First-principles data

According to HSE06 on r2SCAN geometries, O substituting for Si at the 30° Shockley partial in cubic Si (Fd-3m) (Burgers vector 1/6⟨112⟩, line along ⟨110⟩, glide plane (111), core structure: glide set, with its core atoms paired along the line, one defect per 15.4 Å of line) (remark: the same calculation in r2SCAN missed its lab check) has a segregation energy to the dislocation with EF at VBM + 0.16 eV, sign chosen so that positive means attraction of 1.87 eV and a segregation energy to the dislocation with EF at VBM + 1.11 eV, sign chosen so that positive means attraction of 1.58 eV.
At the HSE06 on r2SCAN geometries level, Mo_Si at the Si core of the basal-plane 30° Shockley partial dislocation in hexagonal SiC (P63mc) (4H polytype, Burgers vector 1/3⟨1-100⟩, line along ⟨11-20⟩, glide plane (0001), core structure: glide set, with its core atoms paired along the line, one defect per 12.3 Å of line) (remark: the same calculation in r2SCAN missed its lab check in Si) shows a segregation energy to the dislocation with EF at VBM + 0.72 eV, sign chosen so that positive means attraction of 0.79 eV and a segregation energy to the dislocation with EF at VBM + 2.96 eV, sign chosen so that positive means attraction of 0.97 eV.